Simulation summary

* lithium tetrafluoroaurate [C2/c, No. 15]: r2SCAN shifted to the HSE06 gap zero-frequency electronic refractive index 1.65, electronic contribution to the dielectric constant 2.71, real part of the complex refractive index at 589 nm 1.67, long-wavelength birefringence 0.160, Δn at 589 nm 0.173, Abbe number 42
* Am4Al6O12Te [I-43m, No. 217]: r2SCAN aluminum electric field gradient (V_zz) 0.93 ×10²¹ V/m², asymmetry parameter of the electric field gradient at Al 0.00, Al quadrupolar coupling magnitude 3.31 MHz, highest-frequency Al NQR line 0.992 MHz, oxygen electric field gradient (V_zz) 2.38 ×10²¹ V/m², asymmetry parameter of the electric field gradient at O 0.25
* Cm2SnS5 [Pbam, No. 55]: r2SCAN shifted to the HSE06 gap computed optical absorption onset relative to E_g 0.36 eV, photon energy at which the direct absorption coefficient reaches 10 μm⁻¹ 2.44 eV, direct-transition absorption coefficient α(589 nm) 3.7 per μm, ideal solar cell efficiency η (thickness L = 0.5 μm, direct absorption) 19.9 %
* CsTl3Se2 [C2/m]: r2SCAN+rVV10 splitting of the top two valence bands 0.14 eV